Calculated properties

Cd3Hg2Se2Te8Zn5 (#6) by HSE06 (remark: doubtful: it includes the strain energy of another functional's geometry) => mixing energy relative to Cd4HgSeTe4 and Zn4HgSeTe4 in the R3m structure 3.014 meV/atom